[PBE+D3(BJ)] Rb₂Cs₂PCl in R3̄m: Hill-averaged shear modulus G_H = 4.87 GPa, modulus of elasticity (Hill average) = 12.56 GPa, elastic stiffness c11 = 19.69 GPa, elastic stiffness c12 = 7.76 GPa, elastic stiffness c13 = 6.63 GPa, elastic stiffness c33 = 11.88 GPa
[MACE-MPA-0 (machine-learned potential)] L12 Fe₃Ge: Hill-averaged shear modulus G_H = 62.75 GPa, modulus of elasticity (Hill average) = 167.7 GPa, elastic stiffness c11 = 205.8 GPa, elastic stiffness c12 = 152.8 GPa, elastic stiffness c44 = 110.3 GPa, isotropic Poisson ratio (VRH) = 0.336